formula; space group; system; method; remark; result
rutile tin dioxide; P4_2/mnm; defect pair of an interstitial H atom and a Ga-on-Sn substitution (H(i)–Ga(Sn)), charge +1, spin 1/2, about C1 symmetry, nucleus: Sn with 6 O at 2.00 to 2.18 Å, 2.18 Å from the atom with the most spin; HSE; the isotropic part lacks core polarization; "Fermi contact term of the ¹¹⁹Sn hyperfine interaction 113 MHz; anisotropic part (A∥ − a)/2 of the ¹¹⁹Sn hyperfine interaction 4.83 MHz"
Ge dangling-bond defect of the Ge_2O≡Ge type near the interface of HfO2 on Ge(001); -; 0.4 Å into the Ge from interface 2, the lower (001) face of Ge against HfO2, total charge 0, reaction: Ge• + H2O → Ge-OH + H; r²SCAN; "one path at one site in one model; the released atom ends up bonded, not free; may include a change elsewhere in the stack; more than one step, with one saddle converged; not checked against measurements"; E_TS − E(DB⁰) − E(H2O, gas) 0.72 eV
Ga-Zn-O in the amorphous phase (Ga:Zn at. ratio 1:2); -; "O atom (neighbours Ga at 1.86 Å (which has 4 O), Zn at 2.01 Å (3 O), Zn at 2.05 Å (4 O), Zn at 2.15 Å (4 O); 2.57 Å from the defect) at an O vacancy with one H 3.9 Å away (charge -1; as H on metal; the missing O was bonded to 1 Ga and 3 Zn; the metals nearest to the vacant site are Zn at 1.5 Å, Zn at 1.6 Å, Zn at 1.8 Å, Zn at 2.0 Å and Zn at 3.3 Å)"; LAK ΔSCF on r²SCAN geometries; "not checked against measurements; a learned potential made the glass; metals trap two of the electrons, and in HSE06 such forms are almost never as stable as charge +1; without the cell's charged background, about 0.2 eV higher per unit of positive charge"; oxygen 1s core-level binding energy minus its mean value in the film without defects 0.14 eV
a-InGaZnO4 terminated by OH at an areal density of 6.9 nm⁻²; -; band of the Ga-O stretch of O bonded to Ga and W (one mode per cell) at the reacting site before the step O-H* + O-WF5* → (O)2WF4* + HF (earlier: WF6 binds at O-H and loses F as HF), 1.2 nm² surface cell; rev-vdW-DF2; one small patch, and a learned potential made the glass; average length of the stretching bonds 1.916 Å
the aqueous reaction SiF3(C≡CH) + H2O → C2H2 + SiF3(OH); -; undissociated molecules at 1 mol/L in pure water, no explicit solvent; LC-ωPBE-D3(BJ)/SMD//B3LYP-D4; checked against only a few measurements; Gibbs free energy change for the reaction at 25 °C -72.9 kJ/mol
amorphous Ta2O5 between TiN(001) electrodes with 5.2 more O per nm²; -; "added N atom (bonded to 1 Ti at 1.77 Å and 1 Ta at 1.88 Å with an angle of 169°; 2.0 Å into the amorphous Ta2O5 from the electrode's outer plane) at N on O's site (2.0 Å into the amorphous Ta2O5 from the electrode's outer plane) in a stack"; PBEsol ΔSCF on r²SCAN geometries; "atoms' shifts narrowly missed their lab check; one small model of the interface"; "Fermi-level-referenced N 1s binding energy (calibrated with one measured line) 395.56 eV; N 1s BE shift vs. the mean BE inside the defect-free electrode -1.91 eV; ΔE_init(N 1s) relative to the mean binding energy inside the electrode of the defect-free cell -2.07 eV; N 1s CLS, final-state part (ref. electrode interior mean, no defect) 0.16 eV"
baddeleyite-type hafnia; -; defect pair of a Nb-on-Hf substitution and a Ba-on-Hf substitution (NbHf–BaHf), energetically preferred configuration in each charge state; HSE; "the pair may not be bound; the supercell may bias an open shell's anisotropy; it may have changed its form; not checked against measurements"; "Fermi level above E_V at which the stable charge state changes between -2 and -3, for a hydrostatic volume change of +1.5% 4.972 eV; thermodynamic transition level ε(-2/-3) relative to the valence band maximum under -2% biaxial strain in the (001) plane 5.063 eV"
Ga-Zn-O in the amorphous phase (Ga:Zn at. ratio 5:1); -; "Ga atom (bonded to 4 O; 2.33 Å from the defect) at interstitial H (charge -1; as H on metal; nearest metals Ga at 1.6 Å, Ga at 2.3 Å, Ga at 2.8 Å, Ga at 2.9 Å and Zn at 3.0 Å)"; r²SCAN; "not checked against measurements; a learned potential made the glass; usually not the lowest form at this charge; without the cell's charged background, about 0.2 eV higher per unit of positive charge; with the core hole its sign may differ"; "initial-state Ga 1s core-level shift (CLS) from the mean Ga binding energy in the defect-free film -0.03 eV; Ga 1s binding energy shift in the initial-state approximation, relative to the same atom without the defect -0.10 eV"
zinc blende gallium arsenide; -; defect pair of a Si-on-As substitution and a Si-on-As substitution (SiAs–SiAs), charge -1, spin 1/2, about C2v symmetry, nucleus: As with 4 Ga at 2.45 to 2.46 Å, 4.01 Å from the atom with the most spin, mean of 2 alike; DD-PBE0 on HSE06 geometries; probably depends on the cell's size; "⁷⁵As nuclear quadrupole coupling constant -23.8 MHz; spin density integrated over the atom's Voronoi cell 0.012 electrons"
N atom adsorbed on Mo(110) at a N(CH3)2 precoverage of 4.5 nm⁻²; -; supercell area of 1.12 nm²; r²SCAN+rVV10//rev-vdW-DF2; the same calculation in rev-vdW-DF2 missed its lab check on clean surfaces; "formation energy with NH3(g) and H2(g) as reference states -0.96 eV; weakening of adsorption relative to the clean surface (positive if weaker) -0.01 eV"
zircon (ZrSiO4); -; defect pair of an Y-on-Zr substitution and a La-on-Zr substitution (YZr–LaZr), charge 0, spin 1, about C1 symmetry, nucleus: Zr with 8 O at 2.05 to 2.30 Å, 2.12 Å from the atom with the most spin; HSE; "the defect's images may have set the spin's place; the isotropic part lacks core polarization"; ⁹¹Zr dipolar hyperfine term T (A∥ = a_iso + 2T) 0.24 MHz
the aqueous cleavage of the Ge-Si bond of Ge(SiH3)3-SiH3 (a cluster model of SiGe) by acid hydrolysis with H3O⁺; -; 3 further explicit waters, etchant at 1 mol/L, dissociative path; r²SCAN-D4/SMD//B3LYP-D4; "this method missed its lab check; ωB97M-V's barriers for Ge and SiGe are far above those from measured etch rates"; "Δ‡G at 25 °C (greatest increase from the reactants or any preceding local minimum) 200.6 kJ/mol; base-10 logarithm of the per-bond Eyring rate in s⁻¹ at 25 °C and an etchant concentration of 1 mol L⁻¹ -22.3"
α-Ga2O3 (R-3c) with Ti on 6.25% of the Ga sites (2.6×10²¹ cm⁻³); -; periodic array of neutral dopants, at the undoped r2SCAN lattice, site symmetry 1, no spin-orbit coupling; HSE06 on r²SCAN geometries; "not checked against measurements; another form is close in energy, and other methods may prefer it"; "mean energy of the majority-spin Ti d level in the conduction band above the valence band edge 6.37 eV; lower band edge of the majority-channel Ti d resonance in the conduction band with respect to the VBM 6.25 eV; top of the Ti d level in the majority-spin channel of the conduction band above the valence band maximum 6.56 eV; majority-spin CB Ti d level occupation 0.0 %; Ti site-projected fraction of the majority-channel Ti d-like CB states 78 %"
O vacancy in the near-interface region of amorphous HfO2 on a single WSe2 layer; -; 6.3 Å into the amorphous HfO2 from interface 1, total charge 0, reaction: among the atoms of the O vacancy + H2, a step that breaks Hf-O, Hf-O, Hf-O and Hf-H and forms Hf-H and Hf-O; r²SCAN+rVV10; "one path at one site in one model; the start was held apart, and is no minimum; the H2 is bound to the site; the start differs between HSE06 and r2SCAN; not checked against measurements"; formation energy of the initial state from the neutral site and gas-phase H2 0.23 eV
α-cristobalite SiO2(101) with 4.9 single silanols per nm²; -; etch step (*O)3Si(CF3) + HCl(g) → (*O)3SiCl + CHF3(g) (HCl replacing CF3), 1.63 nm² cell; HSE06-D3(BJ)//r²SCAN+rVV10 with a CCSD(T) cluster correction; not checked against measurements; energy change on adsorption of the intact reactant (negative if bound) -0.40 eV
interstitial H near the interface of pseudomorphic Al0.5Ga0.5N on GaN(0001); -; 2.6 Å into the Al0.5Ga0.5N from interface 2, the N face, (000-1), of GaN against Al0.5Ga0.5N, bonded to 1 Ga + 1 N at charge +1, bonded to 1 Al + 2 Ga at charge -1; HSE; "one site in one model; this method missed its lab check; includes rebonding"; configuration-coordinate difference ΔQ between the +1 and -1 charge states 7.5 amu^½ Å